Simulation summary

At the DFT-HSE06 level, wurtzite ZnO with Mg on 75% of the cation sites (stress-free, one quasi-random Mg36Zn12O48 cell) (remark: this method missed its lab check) shows a theoretical E_gap (counting any defect levels) of 4.3 eV.
At the HSE06 on r²SCAN+rVV10 geometries level, MgO in the rock-salt structure with Be occupying 4 of the 16 Mg sites in the cell (one quasi-random cell, (001) film clamped to the lattice of VN, space group P1) (remark: not checked against measurements) shows a theoretical E_gap of 6.6 eV.
At the DFT-r2SCAN level, monoclinic (P21/c) ZrO2 with Mg on 3.12% of the cation sites and compensating vacancies on 1.56% of the O sites (clamped to the polar phase's (001) plane at +1% biaxial strain, in its own lowest orientation, one quasi-random Zr31MgO63 cell) (remark: not checked against measurements) shows a theoretical E_gap (counting any defect levels) of 4.0 eV.
At the DFT-r2SCAN level, In-alloyed AlN in the layered hexagonal phase (layers held flat, 16.7% In on cation sites, ordered in full columns along c) (stress-free, Al40In8N48 cell) (remark: the same calculation in HSE06 missed its lab check) shows a theoretical E_gap (counting any defect levels) of 2.6 eV.
According to DFT-HSE06, monoclinic Hf0.5Zr0.5O2 of space group P21/c doped with Y (3.12% of cation sites) and Sc (3.12% of cation sites), compensated by vacancies on 1.56% of O sites (stress-free, one quasi-random Hf15Zr15YScO63 cell) (remark: not checked against measurements) has a theoretical E_gap (counting any defect levels) of 5.2 eV.
According to HSE06 on r²SCAN+rVV10 geometries, P21/c ZrO2 with 3.12% of the cations replaced by Ba, charge-balanced by O vacancies at 1.56% site concentration (clamped to the polar phase's (001) plane at -2% biaxial strain, in its own lowest orientation, one quasi-random Zr31BaO63 cell) (remark: not checked against measurements) has a theoretical E_gap (counting any defect levels) of 5.3 eV.
At the HSE06 on r²SCAN+rVV10 geometries level, polar orthorhombic (Pca21) ZrO2 with Al on 6.25% of the cation sites and F on 3.12% of the anion sites (stress-free, one quasi-random Zr30Al2O62F2 cell) (remark: not checked against measurements) shows a theoretical E_gap (counting any defect levels) of 5.6 eV.
At the r²SCAN+rVV10 level, tetragonal (P42/nmc) Hf0.5Zr0.5O2:Y with Y at a cation-site fraction of 6.25% and compensating V_O at an O-site fraction of 1.56% (clamped to the polar phase's (001) plane at -2% biaxial strain, in its own lowest orientation, one quasi-random Hf15Zr15Y2O63 cell) (remark: not checked against measurements) shows a theoretical E_gap (counting any defect levels) of 4.5 eV.
According to HSE06 on r²SCAN+rVV10 geometries, the polar Pca2₁ phase of Hf0.5Zr0.5O2 with 3.12 cat.% Mg and compensating vacancies on 1.56% of O sites (stress-free, one quasi-random Zr16Hf15MgO63 cell, uniform polarization reversal through the tetragonal structure) has a theoretical E_gap (at the transition state) of 5.6 eV.
According to r²SCAN+rVV10, wurtzite Al0.67Sc0.33N co-doped with Zn (8.33% of cation sites) and Hf (8.33% of cation sites) (stress-free, one quasi-random Al24Sc16Hf4Zn4N48 cell) (remark: the same calculation in HSE06 missed its lab check) has a theoretical E_gap (counting any defect levels) of 2.5 eV.
At the HSE06 on r²SCAN+rVV10 geometries level, Y,Sc-codoped polar orthorhombic (Pca2_1) Hf0.5Zr0.5O2 with Y on 6.25% and Sc on 6.25% of the cation sites and compensating vacancies on 3.12% of the O sites (stress-free, one quasi-random Hf14Zr14Y2Sc2O62 cell, uniform polarization reversal through the tetragonal structure) (remark: the polar phase is strongly distorted) shows a theoretical E_gap (at the transition state) of 5.4 eV.
At the HSE06 on r²SCAN+rVV10 geometries level, monoclinic (P21/c) HfO2 with Ti on 6.25% of the cation sites (clamped to the polar phase's (001) plane at -2% biaxial strain, in its own lowest orientation, one quasi-random Hf30Ti2O64 cell) (remark: not checked against measurements) shows a theoretical E_gap (counting any defect levels) of 4.8 eV.
According to DD-PBE0 on r²SCAN+rVV10 geometries, a perovskite SrTiO3/BaZrO3 (110) superlattice (1 and 1 cation planes in turn, stress-free, space group Fmm2) (remark: not checked against measurements) has a theoretical E_gap of 4.2 eV.
According to HSE06 on r²SCAN+rVV10 geometries, P21/c Hf0.5Zr0.5O2 with 6.25% of the cations replaced by B, charge-balanced by O vacancies at 1.56% site concentration (stress-free, one quasi-random Hf15Zr15B2O63 cell) (remark: not checked against measurements) has a theoretical E_gap (counting any defect levels) of 5.4 eV.
According to HSE06 on r²SCAN+rVV10 geometries, planar-constrained hexagonal h-GaN with 8.33% of the cations replaced by Y (clamped to the wurtzite phase's (0001) plane at -3% biaxial strain, one quasi-random Ga44Y4N48 cell) (remark: this method missed its lab check) has a theoretical E_gap (counting any defect levels) of 2.8 eV.
According to DFT-HSE06, tetragonal (P42/nmc) HfO2 with Ta on 3.12% of the cation sites and N on 1.56% of the anion sites (stress-free, one quasi-random Hf31TaO63N cell) (remark: not checked against measurements; the tetragonal cell is distorted, and is tetragonal only on average) has a theoretical E_gap (counting any defect levels) of 5.5 eV.
According to DD-PBE0 on r²SCAN+rVV10 geometries, Ruddlesden-Popper Sr3Ti2O7 with 2 K for Sr and 2 Ta for Ti in 2 formula units (lowest arrangement found, stress-free, space group C2) (remark: not checked against measurements) has a theoretical E_gap of 4.1 eV.
At the r²SCAN+rVV10 level, wurtzite AlN co-doped with Mg (16.7% of cation sites) and Hf (16.7% of cation sites) ((0001) film at +3% biaxial strain, one quasi-random Al32Mg8Hf8N48 cell) (remark: the same calculation in HSE06 missed its lab check) shows a theoretical E_gap (counting any defect levels) of 2.4 eV.
At the DFT-HSE06 level, wurtzite GaN co-doped with Sr (8.33% of cation sites) and Ge (8.33% of cation sites) (stress-free, one quasi-random Ga40Sr4Ge4N48 cell) (remark: this method missed its lab check) shows a theoretical E_gap (counting any defect levels) of 2.4 eV.
At the HSE06 on r²SCAN+rVV10 geometries level, tetragonal (P42/nmc) HfO2 with Ca on 6.25% of the cation sites and compensating vacancies on 3.12% of the O sites (clamped to the polar phase's (001) plane at +2% biaxial strain, in its own lowest orientation, one quasi-random Hf30Ca2O62 cell) (remark: not checked against measurements; the tetragonal cell is distorted, and is tetragonal only on average) shows a theoretical E_gap (counting any defect levels) of 5.9 eV.
At the DFT-r2SCAN level, the monoclinic P21/c phase of HfO2 with 6.25% of its cations replaced by Al, one adjacent cation plane after another along the c axis of the polar phase, and 1.56% of its O atoms removed for charge neutrality (stress-free, Hf30Al2O63 cell) (remark: not checked against measurements) shows a theoretical E_gap (counting any defect levels) of 4.6 eV.
At the DFT (LDA) level, monoclinic (P21/c) HfO2 with Lu on 12.5% of the cation sites and Ta on 12.5% of the cation sites (stress-free, one quasi-random Hf24Lu4Ta4O64 cell) (remark: not checked against measurements) shows a theoretical E_gap (counting any defect levels) of 3.3 eV.
At the HSE06 on r²SCAN+rVV10 geometries level, the 180° domain wall on (100) in polar orthorhombic (Pca21) ZrO2 (with the tetragonal pattern reversed and the polar layers in register, at -2% biaxial strain across the polar axis) (remark: not checked against measurements) shows a theoretical E_gap (of a single domain, on the supercell's k-mesh) of 5.5 eV, a theoretical E_gap (with the walls, on the supercell's k-mesh) of 5.3 eV, a ΔE_VBM relative to a single domain of 0.10 eV and an Ec − Ec(single domain) of -0.08 eV.
At the DFT-PBEsol level, monoclinic P21/c ZrO2 co-doped with Si (6.25%) and Ti (6.25%) on the cation sublattice (stress-free, one quasi-random Zr28Si2Ti2O64 cell) (remark: not checked against measurements; the monoclinic phase is strongly distorted) shows a theoretical E_gap (counting any defect levels) of 3.0 eV.
At the HSE06 on r²SCAN+rVV10 geometries level, polar o-HfO2 co-doped with cation-site La (6.25%) and anion-site F (3.12%) (stress-free, one quasi-random Hf30La2O62F2 cell, uniform polarization reversal through the tetragonal structure) (remark: the tetragonal structure is distorted) shows a theoretical E_gap (at the transition state) of 6.3 eV.
At the HSE06 on r²SCAN+rVV10 geometries level, hexagonal wurtzite Al0.67Sc0.33N having Ca on 18.8% of its cation sites and compensating vacancies on 6.25% of its N sites (stress-free, one quasi-random Al23Sc16Ca9N45 cell) (remark: this method missed its lab check) shows a theoretical E_gap (counting any defect levels) of 2.2 eV.
According to HSE06 on r²SCAN+rVV10 geometries, wz-Zn0.67Mg0.33O with Ga and compensating vacancies on 12.5% and 6.25% of the cation lattice sites, respectively (stress-free, one quasi-random Zn23Mg16Ga6O48 cell, uniform polarization reversal through the layered hexagonal structure) has a theoretical E_gap (at the transition state) of 3.1 eV.
At the HSE06 on r²SCAN+rVV10 geometries level, w-AlN with 6.25% O on the anion sublattice and 2.08% compensating vacancies on the cation sublattice ((0001) film at -2% biaxial strain, Al47N45O3 cell) (remark: this method missed its lab check) shows a theoretical E_gap (counting any defect levels) of 4.9 eV.
According to HSE06 on r²SCAN+rVV10 geometries, polar orthorhombic (Pca21) Hf0.5Zr0.5O2 with Ti on 6.25% of the cation sites ((111) film at +1% biaxial strain, one quasi-random Hf15Zr15Ti2O64 cell, uniform polarization reversal with the polar and spacer layers swapping roles) (remark: another path to the same state is lower) has a theoretical E_gap (at the transition state) of 5.1 eV.
According to DFT-r2SCAN, rock salt AlN with Gd on 25% of the cation sites (stress-free, one quasi-random Al36Gd12N48 cell) (remark: the same calculation in HSE06 missed its lab check; 4f levels left out) has a theoretical E_gap (counting any defect levels) of 2.2 eV.
At the DFT (LDA) level, Ca-doped anatase TiO2 with 1 Ca on the Ti sublattice and 2 H at interstitial sites per 16 f.u. (lowest arrangement found, stress-free, space group C2) (remark: not checked against measurements) shows a theoretical E_gap of 2.2 eV.
According to HSE06 on r²SCAN+rVV10 geometries, cation-codoped polar orthorhombic HfO2 containing Sc (6.25% of cation sites) and Nb (6.25% of cation sites) (stress-free, one quasi-random Hf28Sc2Nb2O64 cell, uniform polarization reversal with the polar and spacer layers swapping roles) (remark: another path to the same state is lower) has a theoretical E_gap (at the transition state) of 5.1 eV.